PET-MAD-S 1.6 (machine-learned potential) predicts that FeNiB2 (Pmc2_1, orthorhombic) ((001) plane strained biaxially by +2.25%, remaining dimensions unchanged) has an E_strained − E_unstrained of 15.49 meV per atom and a mean biaxial stress (tension positive) of 13.51 GPa.
MACE-MPA-0 (machine-learned potential) predicts that CdZn3Se3Te (Cm, monoclinic) (-2.4% axial strain in the [010] direction) has an E_strained − E_unstrained of 2.497 meV per atom and an axial stress under uniaxial loading (tensile positive) of -1.256 GPa.
PBE predicts that GeSi3 (P2/m, monoclinic) (-1% axial strain in the [100] direction) has an E_strained − E_unstrained of 1.248 meV per atom and an axial stress under uniaxial loading (tensile positive) of -1.868 GPa.
PET-OMAD-S (machine-learned potential) gives Ga2PSb (P-4m2, tetragonal) (+1% isotropic strain within the (001) plane) an E_strained − E_unstrained of 1.525 meV per atom and a mean biaxial stress (tension positive) of 1.009 GPa.
PW91 gives příbramite (CuSbSe2) (Pnma) (-3% biaxial strain in the (010) plane, other dimensions held) an E_strained − E_unstrained of 16.16 meV per atom and a mean biaxial stress (tension positive) of -3.820 GPa.
PBE gives Li2Co3NbO8 (P63mc) (+2.4% uniaxial strain along [11-20], other dimensions held) an E_strained − E_unstrained of 4.198 meV per atom and an axial stress under uniaxial loading (tensile positive) of 6.236 GPa.
SevenNet-l3i5+D3(BJ) (machine-learned potential) gives CdZnO2 (R3m, rhombohedral) ((11-20) plane strained biaxially by +1%, remaining dimensions unchanged) an E_strained − E_unstrained of 2.399 meV per atom and a mean biaxial stress (tension positive) of 2.631 GPa.
PBEsol gives CdZnS2 (P3m1, trigonal) (-2% isotropic strain within the (11-20) plane) an E_strained − E_unstrained of 6.081 meV per atom and a mean biaxial stress (tension positive) of -2.033 GPa.
r2SCAN gives NaAuC2N2 (R-3, rhombohedral) (+0.5% isotropic strain within the (0001) plane) an E_strained − E_unstrained of 0.015 meV per atom and a mean biaxial stress (tension positive) of 0.173 GPa.
r2SCAN gives L21 AuAgZn2 (+2.4% isotropic strain within the (001) plane) (remark: doubtful) an E_strained − E_unstrained of -1.297 meV per atom.
PET-MAD-S 1.6 (machine-learned potential) predicts that YScSi2O7 (C2, monoclinic) (+3.6% isotropic strain within the (001) plane) has an E_strained − E_unstrained of 21.07 meV per atom and a mean biaxial stress (tension positive) of 7.513 GPa.
LDA predicts that PbSiGe2 (P-4m2) (+1.2% uniaxial strain along [100]) has an E_strained − E_unstrained of 1.068 meV per atom and an axial stress under uniaxial loading (tensile positive) of 1.158 GPa.